Calculated properties

Q: What does r²SCAN+rVV10 give for a surface Hf atom (bonded to 6 O, and to O of the adsorbate; 3.3 Å below the adsorbate-free surface's top heavy atom) beside intact adsorbed Co(CO)3(NO) on amorphous HfO2 with 6.7 OH per nm² (coverage 0.84 per nm²) (remark: one small patch, and a learned potential made the glass)?
A: The smallest bonded Hf–O distance is 1.96 angstrom, the maximum Hf–O bond length is 2.25 angstrom and the Hf(surface)-O(adsorbate) bond distance is 2.73 angstrom.